Computed values

cubic In$_{2}$O$_{3}$ (space group Ia-3) in which Si replaces 3.12% of the In atoms (9.5×10²⁰ cm⁻³), periodically repeated neutral dopants, site with 6 O neighbors and point symmetry -3, r2SCAN lattice constants of the pristine host, no SOC by LAK on r2SCAN geometries (remark: the same calculation in HSE06 missed its lab check; another form is close in energy, and other methods may prefer it) → theoretical ΔE$_{g}$ on doping (host-like band edges) -0.086 eV
SiC in P6$_{3}$mc, scandium occupying the silicon site at a single Shockley fault with (4,2) stacking on the (0001) plane, 6H stacking, Zhdanov indices ordered towards the Si face, total charge -1 e by HSE06 on r2SCAN geometries (remark: not checked against measurements) → dopant segregation energy at the site closest to the fault plane, taken from the side of the polar fault with the lower dopant energy, negative values meaning segregation is favored 0.159 eV, dopant segregation energy at the most favorable site near the fault, taken from the side of the polar fault with the lower dopant energy, negative values meaning segregation is favored -0.066 eV
β-Si$_{3}$N$_{4}$, As$_\text{N}$ center, 3-fold Si-coordinated N site, mean distance 1.74 Å, total magnetic moment 0 μB for q = -2 and 1 μB for q = -3 by r2SCAN (remark: it has rearranged away from the named sites; one charge is never the lowest (negative U); this method missed its lab check) → (3-/2-) defect level above the top of the valence band 4.50 eV, (3-/2-) defect level below the bottom of the conduction band 0.49 eV
InGaZnO$_{4}$ in a low-density amorphous state at 5.24 g/cm³, O atom (bonded to 1 In, 1 Ga and 1 Zn; 2.96 Å from the defect) at an O vacancy (charge +2; the missing O was bonded to 3 In and 1 Zn; nearest metals In at 2.4 Å, In at 2.6 Å, Zn at 2.8 Å, In at 3.2 Å and Zn at 3.3 Å) by r2SCAN (remark: not checked against measurements; a learned potential made the glass; includes a lasting rearrangement of the glass; without the cell's charged background, about 0.2 eV higher per unit of positive charge; with the core hole its sign may differ) → O 1s binding energy shift without final-state effects, relative to the O average in the defect-free film -0.34 eV, change in the atom's initial-state O 1s binding energy on introducing the defect 0.02 eV
a 2-atom In cluster on bare monoclinic HfO2(-111), lowest form found, unreacted with the surface by rev-vdW-DF2 (remark: the same calculation in r2SCAN+rVV10 missed its lab check) → energy gain per atom on clustering of isolated adatoms (positive if clustering is favourable) 0.27 eV, dissociation energy for loss of one atom as an isolated adatom 0.54 eV, cluster binding energy per atom with respect to atoms in vacuum (> 0 if bound) 1.59 eV
MgCl$_{2}$(10-14) slab, reaction Mg* + TMEDA(g) → Mg(TMEDA)* (TMEDA = tetramethylethylenediamine) at a top Mg atom (originally bonded to 5 Cl), lateral cell area of 1.56 nm² by RPBE//r2SCAN+rVV10 (remark: not checked against measurements) → reaction energy of the ligand's uptake -0.21 eV
a-HfO$_{2}$-coated a-InGa$_{3}$Zn$_{2}$O$_{8}$, model's 4 O atoms bonded to three Hf and one Zn in the amorphous HfO2 in a stack by PBEsol on HSE06 geometries (remark: atoms' shifts narrowly missed their lab check; one small model of the interface; includes this model's interface dipole) → mean initial-state O 1s BE shift vs. the mean line inside the a-InGa$_{3}$Zn$_{2}$O$_{8}$ -0.50 eV, minimum initial-state O 1s core-level shift relative to the mean line inside the amorphous InGa$_{3}$Zn$_{2}$O$_{8}$ -0.59 eV, highest initial-state O 1s binding energy shift with respect to the average inside the a-InGa$_{3}$Zn$_{2}$O$_{8}$ -0.36 eV
Ta$_{2}$C in P-3m1, Ni$_\text{Ta}$ center by PBEsol on r2SCAN geometries (remark: not checked against measurements) → heat of solution of nickel (references: bulk Ni and bulk Ta) 2.77 eV
O at an interstitial site in amorphous In-Zn oxide (In:Zn = 1:2 at. ratio), at a site where it rests at charge 0 as a peroxide ion, with O bonded to Zn at 2.00 Å, Zn at 2.07 Å, In at 2.24 Å, and O bonded to In at 2.19 Å, In at 2.51 Å, Fermi level at the conduction band minimum, against ½O2 by r2SCAN (remark: a learned potential made the glass; not checked against measurements, and a related check on crystals missed; one site in one model) → E$_{form}$, charge state 0 0.43 eV, E$_{form}$, charge state -2 -0.70 eV
wurtzite ZnO containing 33.3 at.% strontium relative to total cations, unstressed, one Zn$_{32}$Sr$_{16}$O$_{48}$ SQS, uniform polarity inversion across the flat-layer hexagonal state by r2SCAN+rVV10 (remark: this method missed its lab check; real films switch at far lower fields) → intrinsic switching field from the maximum slope of the energy path, forward 18.0 MV/cm, intrinsic switching field from the maximum slope of the energy path, backward 20.8 MV/cm
the gas-phase dissociation YH(vinyl)2 → Y(vinyl)2 + H by B2GP-PLYP-D3(BJ)//ωB97X-D3(BJ) (remark: not checked against measurements) → ΔE$_{diss}$(0 K) 3.02 eV
L12 ZrIr$_{3}$, geometry optimized at the r²SCAN level by r2SCAN + spin-orbit coupling → resistivity–mean free path product, constant-λ approximation 8.84 ×10⁻¹⁶ Ω m²
the reaction CC(O)CCO* → 2 CCO* on Mo(321) by harmonic transition-state theory on r2SCAN+rVV10//rev-vdW-DF2 (remark: the same calculation in rev-vdW-DF2 missed its lab check on barriers) → log₁₀ of the forward rate constant k$_{f}$ (s⁻¹) at 200 °C 2.1, log₁₀ of the forward rate constant k$_{f}$ (s⁻¹) at 300 °C 4.2, log₁₀ of the forward rate constant k$_{f}$ (s⁻¹) at 400 °C 5.7, log10 of the reverse reaction rate per site in s⁻¹ at unit coverages and 300 °C -1.1
bare Ru(0001) surface, reaction Ru(tmm)(CO)3 → C7H5O3Ru* + H* (by C-H scission; Ru(tmm)(CO)3 = tricarbonyl(trimethylenemethane)ruthenium) at a full inhibitor layer of butylphosphonic acid (bound by BuPO3H2 → PC4H10O3* + ½ H2; 5.7 per nm²), less one molecule per cell,, lateral cell area: 1.57 nm² by rev-vdW-DF2//r2SCAN+rVV10 (remark: not checked against measurements; the reference layer relaxed to a lower form) → energy change of reaction from isolated reactants to adsorbed products 1.23 eV
C in Fd-3m, B on C's site next to interstitial H, in its lowest form at each charge by DD-r2SCAN → algebraically smallest eigenvalue of P$_{ij}$, the elastic dipole tensor, in the 0 charge state (positive if the crystal expands) 9.5 eV, middle principal value of the elastic dipole tensor P$_{ij}$ at q = 0 (positive = expands the crystal) 11.0 eV, elastic dipole tensor, max. principal value (q = 0, > 0 for expansion) 17.8 eV
OH-terminated amorphous SiO$_{2}$ (4.1 OH nm⁻²), (2,4-dimethylpentadienyl)(ethylcyclopentadienyl)ruthenium adsorbed on a full inhibitor layer of acetic acid (bound by AcOH + OH* → C2H3O2* + H2O; 3.4 per nm²), 1.45 nm² surface unit cell, gas-phase pressure of 10 Pa by transition-state theory on r2SCAN+rVV10 (remark: not checked against measurements; crowded by its periodic images; one patch of a glass that a learned potential made; the slab has a lower form; with estimated vibrations) → lg θ$_{eq}$ for molecular adsorption at 250 °C, with no reactions considered -8.7